We ran r²SCAN on BaZrMo2S6 (space group P-6) and found that its volume per atom is 23.3 Å³/atom.

When Y6TeO12 (space group R-3) is calculated with r²SCAN, the volume per atom is 13.6 Å³/atom.

We ran rev-vdW-DF2 on SnGeS2 (space group Cmc21) and found that its volume per atom is 23.5 Å³/atom.

We ran VASP (PBEsol with hybrid band edges) on GaAs, doped with 10^17.4 cm⁻³ Be, grown at 800 °C with anion share 0.5 and found that its decimal logarithm of the hole number density per cubic centimetre is 17.36 and its supersaturation in energy terms is -1.11 eV.

We ran r²SCAN on Sb3O4Cl (space group P4/mmm) and found that its calculated smallest direct gap is 1.68 eV.

When the (1 0 0) surface plane of CaNiPtSi2 (space group I4mm) (no spin) is calculated with r²SCAN, the work function is 4.13 eV.

When Sn solute in (001)-oriented Ge (+0.3% strain) in contact with Te at Δμ = −0.42 eV is calculated with our DFT code (LDA), the specific surface energy is 0.878 J/m2, the average surface stress σs is -0.327 N/m, the chemical-potential margin to the nearest phase boundary is 0.18 eV and the segregation energy (E_segr) is -0.538 eV.

We ran our DFT code (PBEsol with a tuned U) on a hole polaron in rutile-type SnO2 strained by +1.5% and 0% and found that its self-trapping energy EST is 0.164 eV, its hopping barrier height is 0.401 eV and its vertical (optical) detrapping energy is 1.53 eV.